DFT results

formula  symmetry  theory  shear modulus [GPa]  E [GPa]
Al$_{3}$Mo$_{8}$N$_{16}$ (aluminum molybdenum nitride)  P6$_{3}$/mmc, hexagonal  r2SCAN meta-GGA  206  506
Hf$_{7}$SnO$_{16}$ (hafnium tin oxide)  P1, triclinic  r2SCAN meta-GGA  103  267
SmCoGe$_{2}$ (samarium cobalt germanide)  Immm, orthorhombic  r2SCAN meta-GGA  63  161
GdLu$_{2}$H$_{3}$O$_{3}$  I-4m2, tetragonal  r2SCAN meta-GGA  81  204
Ti$_{2}$CO  P4/nmm, tetragonal  r2SCAN meta-GGA  135  339
Ni26Bi15S16  P1  r2SCAN+rVV10  22  59
La6SnTe7  P21  r2SCAN+rVV10  31  78
Ag$_{2}$Nb$_{3}$O$_{7}$F$_{3}$  P2$_{1}$, monoclinic  r2SCAN meta-GGA  30  76
TiAg2Al5  P4/mmm  r2SCAN meta-GGA  72  178
Pd6Ge2S  P-62m  r2SCAN+rVV10  25  73
intermetallic Dy$_{3}$NiPd  C2/m, monoclinic  r2SCAN meta-GGA  27  70
Ba$_{2}$La$_{3}$As$_{3}$S$_{2}$  I4/mmm, tetragonal  r2SCAN+rVV10  36  89
Mn(SCN)$_{2}$  C2/m, monoclinic  r2SCAN+rVV10  11  29
Sr$_{4}$Ce$_{4}$O$_{11}$(O$_{2}$)  Pm, monoclinic  r2SCAN meta-GGA  52  136
La$_{3}$GeSe$_{2}$  Immm, orthorhombic  r2SCAN meta-GGA  39  98
ScIn$_{2}$GaO$_{6}$ (scandium indium gallium oxide)  Pna2$_{1}$, orthorhombic  r2SCAN meta-GGA  60  160